First-principles data

## MoAl5 (space group R32)
hybrid DFT (HSE06) results
density of states within about 0.4 eV of the Fermi level: 0.236 states/eV per atom

## HfNb2B4 (space group Immm)
SCAN results
density of states within about 0.4 eV of the Fermi level: 0.169 states/eV per atom